Calculated properties

Within r2SCAN+rVV10, Ta$_2$NbTe$_2$Se$_4$ [P3m1, trigonal] is found to have an ω$_p$ of 1.63 eV, a root-mean-square Fermi velocity of 2.47 ×10⁵ m/s, a product of electrical resistivity ρ and carrier mean free path λ of 50.4 ×10⁻¹⁶ Ω m², a lowest plasma frequency ω$_p$ of 0.01 eV, a largest intraband plasma frequency of 1.99 eV and a ρ$_{0λ}$ along the best axis of 33.6 ×10⁻¹⁶ Ω m².

Ca$_3$PtSn$_3$Ge$_2$ [P$\bar{6}$2m, hexagonal] was studied in DFT (r2SCAN), where its ω$_p$ equals 4.08 eV, its root-mean-square Fermi velocity equals 6.49 ×10⁵ m/s, its product of electrical resistivity ρ and carrier mean free path λ equals 20.7 ×10⁻¹⁶ Ω m², its lowest plasma frequency ω$_p$ equals 3.10 eV, its largest intraband plasma frequency equals 4.48 eV and its ρ$_{0λ}$ along the best axis equals 17.7 ×10⁻¹⁶ Ω m².

Y$_5$BiSe$_5$ [C2/m, monoclinic] was studied in r2SCAN+rVV10, where its ω$_p$ equals 3.47 eV, its root-mean-square Fermi velocity equals 6.44 ×10⁵ m/s, its product of electrical resistivity ρ and carrier mean free path λ equals 27.2 ×10⁻¹⁶ Ω m², its lowest plasma frequency ω$_p$ equals 2.99 eV, its largest intraband plasma frequency equals 3.83 eV and its ρ$_{0λ}$ along the best axis equals 22.8 ×10⁻¹⁶ Ω m².

Within DFT (r2SCAN), NbCoGa [P6$_3$/mmc, hexagonal] is found to have an ω$_p$ of 3.78 eV, a root-mean-square Fermi velocity of 3.66 ×10⁵ m/s, a product of electrical resistivity ρ and carrier mean free path λ of 13.5 ×10⁻¹⁶ Ω m², a lowest plasma frequency ω$_p$ of 3.03 eV, a largest intraband plasma frequency of 4.95 eV and a ρ$_{0λ}$ along the best axis of 8.80 ×10⁻¹⁶ Ω m².